At the r2SCAN meta-GGA level, Sn2Pb3GeP6 [P31m, #157] (remark: doubtful: it includes the strain energy of another functional's geometry) shows an energy relative to the composition-weighted average of PbSnP2 and PbGeP2 in their P3m1 forms of -3.975 meV per atom.